First-principles data

Si, Sn_Si–V_Si pair, charge +1, spin 1/2, about C2h symmetry, nucleus: Si with 4 Si at 2.36 to 2.39 Å, 3.92 Å from the atom with the most spin, mean of 2 alike by PBEsol on HSE06 geometries (remark: sensitive to the k-mesh) -> net spin on the atom (in its Voronoi cell) 0.012 electrons
monoclinic HfO₂ (P2₁/c, no. 14), Ti_Hf–V_O pair, charge -1, spin 1/2, on the O site with 3 Hf at a mean 2.08 Å, about C1 symmetry, nucleus: Hf with 6 O at 2.03 to 2.28 Å, 3.79 Å from the atom with the most spin by DD-PBE0 on HSE06 geometries -> net spin on the atom (in its Voronoi cell) -0.083 electrons
alpha-quartz SiO₂, B_Si–Ge_Si pair, charge 0, spin 1/2, about C1 symmetry, nucleus: Si with 4 O at 1.61 Å, 4.26 Å from the atom with the most spin by r²SCAN on HSE06 geometries -> net spin on the atom (in its Voronoi cell) 0.000 electrons
4H-SiC, O_C–V_Si pair, 4H polytype, charge +1, spin 3/2, on the hexagonal site of C and the quasi-cubic site of Si, about Cs symmetry, nucleus: Si with 4 C at 1.84 to 1.89 Å, 1.84 Å from the atom with the most spin, mean of 3 alike by DD-PBE0 on HSE06 geometries (remark: a state with opposed spins is lower; not HSE06's ground state) -> net spin on the atom (in its Voronoi cell) 0.010 electrons